Crystal & Space group & Method & Calculated Kane energy of the transition across the least direct gap [eV] \\
\hline
rhombohedral MgGa2S4 & No. 166 & r2SCAN+rVV10 & 0.63 \\